Computed values

Task: estimate the DFT-HSE06 result for the (001) surface of BaPdIn [C2/m] (5.7 Å film) (remark: doubtful: it includes the strain energy of another functional's geometry).
Answer: surface energy per unit area 0.40 J/m^2

Q: What does r²SCAN+D3(BJ)-ATM give for the (100) Sr$_2$Cu$_2$ZnO$_2$Se$_2$ surface [I4/mmm, #139] (8.1 Å thick film)?
A: The surface energy per unit area is 1.01 J/m^2.